caesium magnesium fluoride (CsMgF₃) (space group #221) by r2SCAN meta-GGA → electron band mass 0.44 m₀
HgZn₃S₃Se (space group #156) by DFT (PBEsol) → electron band mass 0.10 m₀
PbSe, sheet, +1% uniaxial strain in its plane, at right angles to a shortest lattice vector, other dimensions held by DFT (PBEsol) → electron band mass 0.12 m₀
AgBiSeTe (space group #160) by DFT (PBEsol) → electron band mass 0.35 m₀
MgPbSSe (space group #160) by DFT (PBEsol) → electron band mass 0.27 m₀
Ga₄NP₃ (space group #115), [100], [001] shear strain component = +6.75% by DFT (PBE) → electron band mass 0.08 m₀
Rb₂TeCl₃Br₃ (space group #160) by LAK (remark: doubtful) → electron band mass 0.47 m₀
GeSb2SeTe3, sheet, +0.5% uniaxial strain along a shortest lattice vector by DFT (PBE) (remark: doubtful: the gap is so narrow that the bands may be inverted) → electron band mass 0.10 m₀
Sc₂AsPO₈ (space group #119), +2% axial strain in the [100] direction by r2SCAN meta-GGA (remark: doubtful) → electron band mass 0.89 m₀
Pb₄Zn₂SeTe₅ (space group #6), +1% axial strain in the [100] direction by DFT (PBE) (remark: doubtful) → electron band mass 0.33 m₀
Sc₈AlInN₁₀ (space group #83), [110], [001] shear strain component = +4.5% by DFT (PBEsol) (remark: doubtful) → electron band mass 0.36 m₀
K₅NaSe₃ (space group #189) by DFT (PBEsol) → electron band mass 0.25 m₀
GeSiO₄ (space group #4), (001) biaxial strain, ε = +1% by DFT-LDA → electron band mass 0.54 m₀
Cs₂CuAsBr₆ (space group #225) by DFT (PBE) (remark: doubtful: the gap is so narrow that the bands may be inverted) → electron band mass 0.25 m₀
K₂ClBr (space group #12), [100], [010] shear strain component = +4.5% by optB88-vdW → electron band mass 0.40 m₀
ScCu₂InO₄ (space group #12) by DFT (PBEsol) → electron band mass 0.51 m₀
MgCdSnGeO₆ (space group #146), +1% axial strain in the [1-100] direction by DFT (PBEsol) → electron band mass 0.23 m₀
InAlSb₂ (space group #160), +1.5% equibiaxial strain in (0001), other strain components zero by DFT (PBEsol) (remark: doubtful: the gap is so narrow that the bands may be inverted) → electron band mass 0.02 m₀
Li₄ScNbN₄ (space group #10), -2% axial strain in the [100] direction by DFT (PBEsol) → electron band mass 0.59 m₀
Sn₂LaNbO₆ (space group #12) by AM05 → electron band mass 0.39 m₀
Sc3BN4 (space group R-3m) by r2SCAN meta-GGA → electron band mass 0.32 m₀
Sc2Ge2S5 (space group P-3m1) by DFT (PBE) → electron band mass 0.38 m₀
β-quartz silicon(IV) oxide, -0.75% axial strain in the [1-100] direction by r²SCAN+D3(BJ) → electron band mass 0.53 m₀ [expt.: SiO2 (amorphous): electron mass = 0.5 m_e (film, tunnelling effective mass, thermally grown thin oxide, Fowler-Nordheim tunnelling)]
La₃ScO₆ (space group #146) by r2SCAN meta-GGA → electron band mass 0.86 m₀
SnSSe, two-dimensional crystal by PBE+SOC → electron band mass 0.36 m₀
SnGeO₂ (space group #36) by optB88-vdW → electron band mass 0.40 m₀
HfGeSi₄N₈ (space group #6) by GFN1-xTB (tight binding) (remark: doubtful) → electron band mass 6.88 m₀
SnSi₇ (space group #215) by DFT (PBE) (remark: doubtful: the gap is so narrow that the bands may be inverted) → electron band mass 0.24 m₀
Li4NCl (space group R-3m), -2% biaxial strain in the (0001) plane by GLLB-SC → electron band mass 0.48 m₀
Na₆CdI₈ (space group #225) by DFT-LDA → electron band mass 0.39 m₀
alpha-trisilicon tetranitride, +2.4% axial strain in the [0001] direction by DFT (PBE) → electron band mass 0.42 m₀ [expt.: Si3N4 (amorphous): electron mass = 0.5 m_e (film, approximate value)]
H3AlO3 (space group P212121), -2% biaxial strain in the (001) plane by DFT (PBE) → electron band mass 0.42 m₀